Simulation summary

Calculations on a surface Hf atom (bonded to 6 O, and to O of the adsorbate; 2.0 Å below the adsorbate-free surface's top heavy atom) beside intact adsorbed MeOH on hydroxyl-covered m-HfO₂(-111) with terminal OH at 2.3/nm², bridging OH at 2.3/nm² and H₂O at 2.3/nm² (coverage 0.76 × 10¹⁴ cm⁻²) with r2SCAN on r2SCAN+rVV10 geometries yield a Bader charge on Hf in the ground state of 2.67 e and a Hf Bader charge (core-hole state, incl. hole charge) of 2.82 e.